{"formula": "α-cristobalite SiO2(101) with 4.9 Q3 silanols (single Si-OH) per nm²", "case": "reaction O-Si(nPr)(OMe)2* + H2O → O-Si(OH)(OMe)2* + C3H8 (co-reactant's ligand exchange; following O-H* + Si(nPr)(OMe)3 → O-Si(nPr)(OMe)2* + MeOH; the grafted Si is bonded to one O of the surface), 1.63 nm² cell", "xc": "transition-state theory on r2SCAN+rVV10", "remark": "this method missed its lab check on barriers; a higher saddle may lie on the way", "log10 of the rate constant in s⁻¹ from the adsorbed state at 300 °C": -6.7, "log10 of the rate constant in s⁻¹ from the adsorbed state at 400 °C": -3.9}